First-principles data

Calculations on the (010) surface of AgCuNiSn [P21/m] (4.3 Å film) with PBEsol yield a surface energy of 1.07 J/m². Calculations on a neutral Al vacancy (V(Al)) (12-fold site) in UFe4Al8 [C2/m] (26-atom cell) with BLYP yield a density of states within about 0.4 eV of the Fermi level of 1.000 states/eV per atom, a spin polarisation near the Fermi level of 17.38 %, a net spin moment of the cell of 12.42 μB and a largest spin moment on one atom of 1.437 μB. With SG4, we obtain for NiAlGe(110) surface [F-43m] (9.9 Å film) a computed band gap of 0.00 eV. With PBEsol, we obtain for a neutral Cu interstitial in MnIn2SnO6 [R-3] (30-atom cell) (remark: not the ground state) a density of states within about 0.4 eV of the Fermi level of 0.085 states/eV per atom, a spin polarisation near the Fermi level of 10.39 %, a net spin moment of the cell of 14.87 μB and a largest spin moment on one atom of 4.248 μB. Calculations on a neutral Ga vacancy (V(Ga)) in CuGaAl [P4/nmm] (24-atom cell) with r²SCAN yield a density of states within about 0.4 eV of the Fermi level of 0.323 states/eV per atom. With r²SCAN, we obtain for Ti2MnSe3S3 [Cm] (remark: doubtful: it includes the strain energy of another functional's geometry) a formation energy of -1.18 eV per atom. With PBEsol, we obtain for Ag4Zn4InGa3 [P3m1] a density of states within about 0.4 eV of the Fermi level of 0.333 states/eV per atom and a highest zone-centre vibration of the computed cell of 189.2 cm⁻¹. Calculations on Pd6BBi2 [Fm-3m] with r²SCAN (remark: doubtful) yield a density of states within about 0.2 eV of the Fermi level of 0.443 states/eV per atom.